compound	symmetry	system	theory	remark	surface energy γ [J/m2]
monoclinic In2O3 (indium sesquioxide)	C2/m	(100) face, 5.8 Å thick film	r2SCAN+D3(BJ)	doubtful: it includes the strain energy of another functional's geometry	1.09
trigonal CuFeOSe	P3m1	(11-20) face, 5.2 Å thick film	PET-OMat-S (machine-learned potential)	not the ground state	0.37